Crystal & System & Theory & Remark & Core-level O 1s binding energy (from the vacuum level of the adsorbate-free surface, calibrated to one measured line) [eV] & Core-level O 1s binding-energy shift (relative to the substrate's own line) [eV] \\
\hline
(101) surface of α-cristobalite SiO$_2$ bearing 2.4 trimethylsiloxy and 2.4 OH groups per square nanometer & O atom (in a molecule with no bond to the surface; bonded to H and C; donating an H bond to O) of intact adsorbed tBuCOOH, areal coverage of 0.61 per square nanometer & HSE06 ΔSCF on r²SCAN+rVV10 geometries & its lab check passed, but had no case like this; one of several forms of this termination; at best metastable, as a reacted form is lower & 538.47 & 1.24 \\